DFT results

Task: estimate the rev-vdW-DF2 result for Al in place of one Si atom in the top plane of the Si-terminated hexagonal MoSi2(10-11) surface (remark: this method missed its lab check on pure metals).
Answer: E_sub (Al replacing Si, solid Al and Si as references) 0.13 eV and segregation energy relative to the equivalent site 4.5 Å below the surface (negative if this site is favored) 0.06 eV

Q: What does r²SCAN+rVV10 on rescaled rev-vdW-DF2 geometries give for Sn in place of one Si atom in the top plane of the Si-terminated NbSi2(10-12) surface (remark: the same calculation in rev-vdW-DF2 missed its lab check on pure metals)?
A: The formation energy of substitutional Sn on the Si site (relative to bulk solid α-Sn and Si) is -0.07 eV and the segregation energy relative to the equivalent site 4.1 Å below the surface (negative if this site is favored) is -1.58 eV.

Task: estimate the r²SCAN+rVV10 on rescaled rev-vdW-DF2 geometries result for S-doped stepped Rh(211) (one dopant atom on the Rh site 2.2 Å below the surface) (sulfur relaxes away from the ideal site) (remark: the same calculation in rev-vdW-DF2 missed its lab check on pure metals; the slab may have a lower magnetic state; metastable, as the impurity lies over 1 eV lower away from the site).
Answer: S-for-Rh substitutional energy with μ(S) = E(H2S, gas) − E(H2, gas) and μ(Rh) = E(solid Rh) per atom 0.50 eV

Q: What does rev-vdW-DF2 give for S-doped stepped Ru(10-15) (one dopant atom on the Ru site 0.8 Å below the surface) (sulfur relaxes away from the ideal site) (remark: this method missed its lab check on pure metals; metastable, as the impurity lies lower away from the site)?
A: The S-for-Ru substitutional energy with μ(S) = E(H2S, gas) − E(H2, gas) and μ(Ru) = E(solid Ru) per atom is -0.64 eV and the segregation energy relative to the equivalent site 3.9 Å below the surface (negative if this site is favored) is -2.37 eV.

Q: What does RPBE on rescaled rev-vdW-DF2 geometries give for Ti substituting for one Mo atom at a depth of 1.4 Å in Mo(100) (remark: the same calculation in rev-vdW-DF2 missed its lab check on pure metals)?
A: The E_sub (Ti replacing Mo, solid Ti and Mo as references) is -0.49 eV and the segregation energy relative to the equivalent site 4.6 Å below the surface (negative if this site is favored) is 0.01 eV.

Q: What does rev-vdW-DF2 give for substitutional O at the Si site 0.3 Å below the Ni/Si-terminated NiSi(111) surface (lattice parameters b < a < c, O moves off the lattice site on relaxation) (remark: this method missed its lab check on pure metals)?
A: The O-for-Si substitutional energy with μ(O) = E(H2O, gas) − E(H2, gas) and μ(Si) = E(solid Si) per atom is 0.37 eV.

Q: What does BEEF-vdW on rescaled rev-vdW-DF2 geometries give for Mg in place of one Rh atom 0.8 Å below the Si-terminated MnP-type RhSi(011) surface (axes b < a < c, Mg relaxes off the site) (remark: the same calculation in rev-vdW-DF2 missed its lab check on pure metals)?
A: The E_sub (Mg replacing Rh, solid Mg and Rh as references) is 1.34 eV and the segregation energy relative to the equivalent site 3.3 Å below the surface (negative if this site is favored) is -0.41 eV.

Task: estimate the RPBE on rescaled rev-vdW-DF2 geometries result for tantalum incorporated at one Si lattice site 4.6 Å beneath the NiSi2(111) surface (Si-terminated) (remark: the same calculation in rev-vdW-DF2 missed its lab check on pure metals).
Answer: E_sub (Ta replacing Si, solid Ta and Si as references) 0.74 eV

Task: estimate the r²SCAN+rVV10 on rescaled rev-vdW-DF2 geometries result for Ti-doped stepped Ir(211) (one dopant atom on the Ir site 4.6 Å below the surface) (remark: the same calculation in rev-vdW-DF2 missed its lab check on pure metals).
Answer: E_sub (Ti replacing Ir, solid Ti and Ir as references) -2.71 eV

Q: What does BEEF-vdW on rescaled rev-vdW-DF2 geometries give for Ta in place of one Si atom 6.1 Å below the Si-terminated CoSi2(111) surface (remark: the same calculation in rev-vdW-DF2 missed its lab check on pure metals; the thin clean slab is slightly more stable with its upper planes slid)?
A: The E_sub (Ta replacing Si, solid Ta and Si as references) is 0.57 eV.

Q: What does rev-vdW-DF2 give for oxygen incorporated at one Si lattice site 2.7 Å beneath the IrSi(011) surface (Si-terminated) (lattice parameters b < a < c, O moves off the lattice site on relaxation) (remark: this method missed its lab check on pure metals)?
A: The O-for-Si substitutional energy with μ(O) = E(H2O, gas) − E(H2, gas) and μ(Si) = E(solid Si) per atom is 5.01 eV and the segregation energy relative to the equivalent site 4.5 Å below the surface (negative if this site is favored) is 0.26 eV.

Q: What does BEEF-vdW on rescaled rev-vdW-DF2 geometries give for As in place of one Si atom in the top plane of the Si-terminated tetragonal WSi2(112) surface (remark: the same calculation in rev-vdW-DF2 missed its lab check on pure metals)?
A: The ΔE_sub (As from AsH3(g) − 3/2 H2(g), Si to Si(s)) is -1.31 eV and the segregation energy relative to the equivalent site 4.4 Å below the surface (negative if this site is favored) is -1.43 eV.

Q: What does r²SCAN+rVV10 on rescaled rev-vdW-DF2 geometries give for S in place of one Co atom in the top plane of the ferromagnetic Co(0001) surface (remark: the same calculation in rev-vdW-DF2 missed its lab check on pure metals)?
A: The substitution energy with S referenced to gas-phase H2S minus H2 and Co to ferromagnetic bulk Co is -1.27 eV and the segregation energy relative to the equivalent site 4.0 Å below the surface (negative if this site is favored) is -1.97 eV.

Q: What does rev-vdW-DF2 give for C in place of one Ti atom 2.8 Å below the Si/Ti-terminated C54-TiSi2(131) surface (axes a < b < c, C relaxes off the site) (remark: this method missed its lab check on pure metals; metastable, as a structure with a displaced host atom lies over 1 eV lower)?
A: The substitutional defect formation energy (μ_C from gaseous CH4 minus 2 H2, μ_Ti from bulk solid Ti) is 5.92 eV and the segregation energy relative to the equivalent site 4.6 Å below the surface (negative if this site is favored) is -0.25 eV.

Q: What does BEEF-vdW on rescaled rev-vdW-DF2 geometries give for Pd in place of one Ru atom 1.3 Å below the Al-terminated RuAl(100) surface (remark: the same calculation in rev-vdW-DF2 missed its lab check on pure metals)?
A: The E_sub (Pd replacing Ru, solid Pd and Ru as references) is -0.38 eV and the segregation energy relative to the equivalent site 4.3 Å below the surface (negative if this site is favored) is 0.45 eV.

Q: What does RPBE on r²SCAN geometries give for lithium in place of an tungsten atom in amorphous WN (sample mean, one value per site) (remark: not checked against measurements; a learned potential made the glass)?
A: The substitutional defect formation energy (bulk Li and bulk W reservoirs) is -1.00 eV.

Task: estimate the BEEF-vdW on rescaled rev-vdW-DF2 geometries result for Ru in place of one Cu atom 4.1 Å below the Cu(111) surface (remark: the same calculation in rev-vdW-DF2 missed its lab check on pure metals).
Answer: E_sub (Ru replacing Cu, solid Ru and Cu as references) 0.90 eV

Q: What does rev-vdW-DF2 give for As_Cu in CuAl2(001) (θ phase, Al-terminated, site depth 1.0 Å) (arsenic relaxes away from the ideal site) (remark: this method missed its lab check on pure metals)?
A: The ΔE_sub (As from AsH3(g) − 3/2 H2(g), Cu to Cu(s)) is -1.11 eV and the segregation energy relative to the equivalent site 3.5 Å below the surface (negative if this site is favored) is -1.65 eV.

Q: What does PBEsol on r²SCAN geometries give for palladium in place of an tantalum atom in amorphous Ta2N (sample mean, one value per site) (remark: not checked against measurements; a learned potential made the glass)?
A: The substitutional defect formation energy (bulk Pd and bulk Ta reservoirs) is 1.30 eV.

Q: What does r²SCAN+rVV10 on rescaled rev-vdW-DF2 geometries give for substitutional I on the Si site 3.1 Å below the Ni-terminated δ-Ni2Si(100) surface (shortest axis b, longest axis c) (remark: the same calculation in rev-vdW-DF2 missed its lab check on pure metals; the clean slab may be magnetic; metastable, as a structure with a displaced host atom lies lower)?
A: The reaction energy for substituting I for Si, consuming HI(g) and yielding ½ H2(g) and Si(s) is 4.32 eV.

Q: What does rev-vdW-DF2 give for Sb_Al in RhAl(110) (top surface layer, Al/Rh-terminated) (remark: this method missed its lab check on pure metals)?
A: The ΔE_sub (Sb from SbH3(g) − 3/2 H2(g), Al to Al(s)) is -1.51 eV and the segregation energy relative to the equivalent site 4.3 Å below the surface (negative if this site is favored) is -2.84 eV.

Q: What does BEEF-vdW on rescaled rev-vdW-DF2 geometries give for substitutional Ru at the Si site 3.0 Å below the Co/Si-terminated CoSi(100) surface (remark: the same calculation in rev-vdW-DF2 missed its lab check on pure metals; the clean slab may be magnetic)?
A: The E_sub (Ru replacing Si, solid Ru and Si as references) is 2.60 eV.

Q: What does BEEF-vdW on rescaled rev-vdW-DF2 geometries give for Al in place of one Ir atom 4.4 Å below the Al/Ir-terminated IrAl(110) surface (remark: the same calculation in rev-vdW-DF2 missed its lab check on pure metals)?
A: The E_sub (Al replacing Ir, solid Al and Ir as references) is 1.90 eV.

Q: What does r²SCAN+rVV10 on rescaled rev-vdW-DF2 geometries give for substitutional W at the Ni site 2.1 Å below the Al/Ni-terminated NiAl(110) surface (remark: the same calculation in rev-vdW-DF2 missed its lab check on pure metals)?
A: The W-on-Ni substitutional formation energy E_form with chemical potentials from the elemental solids (Ni ferromagnetic) is 2.85 eV and the segregation energy relative to the equivalent site 4.2 Å below the surface (negative if this site is favored) is 0.26 eV.

Q: What does rev-vdW-DF2 give for titanium incorporated at one Al lattice site 1.1 Å beneath the Al3Ta(110) surface (Al-terminated) (remark: this method missed its lab check on pure metals)?
A: The E_sub (Ti replacing Al, solid Ti and Al as references) is 0.32 eV and the segregation energy relative to the equivalent site 4.0 Å below the surface (negative if this site is favored) is 0.06 eV.

Q: What does rev-vdW-DF2 give for Mo in place of one Si atom 4.2 Å below the Si-terminated TaSi2(10-12) surface (remark: this method missed its lab check on pure metals)?
A: The E_sub (Mo replacing Si, solid Mo and Si as references) is 2.11 eV.

Task: estimate the r²SCAN+rVV10 on rescaled rev-vdW-DF2 geometries result for N in place of one Al atom 1.1 Å below the Al-terminated Al3Ti(110) surface (N relaxes off the site) (remark: the same calculation in rev-vdW-DF2 missed its lab check on pure metals; metastable, as a structure with a displaced host atom lies lower).
Answer: ΔE_sub (N from NH3(g) − 3/2 H2(g), Al to Al(s)) 1.51 eV and segregation energy relative to the equivalent site 4.0 Å below the surface (negative if this site is favored) 0.21 eV